Calculated properties

Calculations on a 2D sheet of ordered ReS0.5SeTe0.5 [P-1] (2 layers) with r²SCAN+D3(BJ) yield an electron affinity χ of 4.05 eV. With optB88-vdW, we obtain for the (1 0 0) surface plane of Ba2Cu2Cd2S5 [C2/m] (19.9 Å film) an electron affinity χ of 2.88 eV. Calculations on the (0 1 0) surface plane of ordered Cd0.75Hg0.25Se [Pmc21] (14.9 Å film) with PBEsol yield an electron affinity χ of 4.86 eV. Calculations on the (11-20) surface of Hg2Zn2SeTe3 [P3m1] (6.6 Å film) with PBEsol yield an electron affinity χ of 3.98 eV. Calculations on the (001) surface of CaO2 [Immm] (13.7 Å film) with optB88-vdW yield an electron affinity χ of 2.60 eV. Calculations on the (0 1 0) surface plane of RbKSe5 [Cm] (21.0 Å film) with HLE16 (remark: doubtful: the cells may differ in a second way, such as a distortion that only some of them made, so their differences needn't come from the stated change) yield an electron affinity χ of 4.42 eV. Calculations on the (1 0 0) surface plane of CsZnInP2 [C2/m] (13.3 Å film) with HSE06 yield an electron affinity χ of 2.55 eV. Calculations on the (1 0 0) surface plane of Cs2YbCl4 [I4/mmm] (5.3 Å film) with HSE06 yield an electron affinity χ of 1.13 eV. With PBEsol, we obtain for the (11-20) surface plane of FrZnAs [P-6m2] (6.4 Å film) an electron affinity χ of 2.62 eV. With HSE06, we obtain for the (11-20) surface of Pb4CdS3Se2 [R3m] (6.2 Å film) (remark: doubtful: the cell's symmetry or starting geometry may have kept it from a lower structure) an electron affinity χ of 3.86 eV. With r²SCAN, we obtain for the (010) surface of Ge6TeSe5 [Cm] (5.9 Å film) an electron affinity χ of 4.20 eV. With HSE06, we obtain for the (1 0 0) surface plane of In3PAs2 [Imm2] (4.3 Å film) an electron affinity χ of 3.28 eV. With r²SCAN, we obtain for the (1 1 0) surface plane of Rb2LiAlH6 [Fm-3m] (11.3 Å film) an electron affinity χ of 1.71 eV. With r²SCAN, we obtain for the (0 0 1) surface plane of alpha-CsReO4 (7.3 Å film) an electron affinity χ of 2.94 eV. Calculations on a sheet of ScAgP2Se6 [P-31c] (2 layers) with HISS yield an electron affinity χ of 3.67 eV. With HISS, we obtain for the (111) surface of Rb2MnI6 [Fm-3m] (12.8 Å film) an electron affinity χ of 6.09 eV.